Calculated properties

[PET-OMat-S (machine-learned potential)] trigonal Li₆OTe₂ (P-3m1, No. 164) (remark: without LO-TO splitting): highest optical phonon frequency at Γ = 516 cm-1
[GGA-PBEsol] CsNaLiTaS4 (I-4), at 3 GPa (remark: without LO-TO splitting): highest optical phonon frequency at Γ = 440 cm-1
[SevenNet-l3i5 (machine-learned potential)] orthorhombic GaNi₂Zr₂ (Cmmm, No. 65) (remark: without LO-TO splitting): highest optical phonon frequency at Γ = 238 cm-1
[GGA-PBEsol] tetragonal GaPd₈ (I4/mmm, No. 139) (remark: without LO-TO splitting): highest optical phonon frequency at Γ = 217 cm-1